According to r2SCAN, In7As2Sb5 (R3m, No. 160) (remark: without LO-TO splitting) has a maximum zone-center phonon frequency (no LO-TO splitting) of 208 cm^-1.
At the N12 level, MgZrZn (P4/nmm, No. 129) shows a near-Fermi-level density of states (DOS, window half-width ≈ 0.2 eV) of 0.537 states/eV per atom, a Hill shear modulus of 45.21 GPa, an E_VRH of 112.9 GPa, a c11 of 137.4 GPa, a c12 of 32.10 GPa and a c13 of 58.63 GPa.
According to PET-MAD-S 1.6 (machine-learned potential), Al3AsSb2 (P3m1, No. 156) (biaxially strained by -2.4% in the (0001) plane) has a ΔE vs. the undeformed cell of 12.12 meV atom⁻¹ and a half-trace of the in-plane stress tensor (compression negative) of -3.057 GPa.
At the PBEsol level, Ba2Se2S (P-1, No. 2) shows a transverse elastic wave velocity in the polycrystal of 1.762 km/s and a Debye temperature Θ_D from the average sound velocity of 186.0 K.